Computed values

Zn$_2$Cu$_2$Pd (Immm) / r²SCAN / states at the Fermi level per eV per atom of its element (Pd 4d): 0.34 / states at the Fermi level per eV per atom of its element (Cu 3d): 0.096 / states at the Fermi level per eV per atom of its element (Zn 3d): 0.007
AlGa$_2$Pt$_2$NiZr$_3$ (Amm2) / r²SCAN / states at the Fermi level per eV per atom of its element (Zr 4d): 0.32 / states at the Fermi level per eV per atom of its element (Ni 3d): 0.16 / states at the Fermi level per eV per atom of its element (Pt 5d): 0.12 / states at the Fermi level per eV per atom of its element (Ga 4s): 0.014 / states at the Fermi level per eV per atom of its element (Ga 4p): 0.11 / states at the Fermi level per eV per atom of its element (Al 3p): 0.10